DFT results

Within RPBE, the fcc Cu Σ17(410)[001] STGB with a solute B atom (one solute per 0.79 nm² of boundary area) (remark: only its sign in r2SCAN was checked against measurements) is found to have a Δ(2γ_int) per solute atom in the Rice-Wang model, solute at its most stable site on either fracture surface (negative = embrittling) of 0.51 eV.